Calculated properties

Al3In4Sb7 (R3m), R3m ordering, 29% unlike pairs by r2SCAN -> volume 33 Å³/atom
NiAuSn (I4/mmm) by PBEsol -> volume 17 Å³/atom